DD-PBE0 on HSE06 geometries run on h-boron nitride, Va_N-H_i, at the measured lattice, charge +1, spin 1/2, about Cs symmetry, nucleus: B with 3 N at 1.43 to 1.47 Å, 2.43 Å from the atom with the most spin, mean of 2 alike (remark: this charge is never the stable one) finished: isotropic ¹¹B hyperfine coupling constant = 12.0 MHz, dipolar hyperfine coupling T of ¹¹B (A∥ = a_iso + 2T) = 1.57 MHz, nuclear quadrupole coupling constant of ¹¹B = 3.65 MHz, Voronoi spin population of the atom = 0.011 electrons